| formula | symmetry | system | functional | result |
|---|---|---|---|---|
| D023 HfAl3 | I4/mmm | - | r2SCAN, harmonic | r2SCAN wavenumber of the lowest Γ-point optical phonon (negative when imaginary) 110 cm-1; r2SCAN maximum zone-center phonon frequency without the nonanalytic correction 340 cm-1; lowest cell-doubling phonon frequency (r2SCAN, negative if imaginary) 66 cm-1; max. imag. phonon freq. (r2SCAN, listed as negative, 0 if none) 0 cm-1; max. phonon freq. (r2SCAN) 373 cm-1; average phonon frequency (r2SCAN) 233 cm-1 |
| FeMnB3 | Cmcm, No. 63 | (170) slab | r²SCAN | surface energy 2.0 J m⁻² |